First-principles data

## zeta′-SnAu$_5$, Ga substituting for Au (GaAu) (next to 9 Au and 3 Sn), 1 in 20
AM05 results
remark: doubtful: it includes the strain energy of another functional's geometry
substitution energy E$_{sub}$: -0.14 eV

## BaO$_8$Cl$_2$ (#70), N substituting for O (NO) (2-fold site), 1 in 32
PBEsol results
substitution energy E$_{sub}$: 4.58 eV

## Au$_2$VNb$_2$ (#139), Mo substituting for vanadium (Mo$_{V}$), 1 in 5
r²SCAN+rVV10 results
substitution energy E$_{sub}$: -0.24 eV

## FrScSe2 (P63/mmc), Cs substituting for Fr, 1 in 8
LDA results
remark: doubtful: it includes the strain energy of another functional's geometry
substitution energy E$_{sub}$: -0.24 eV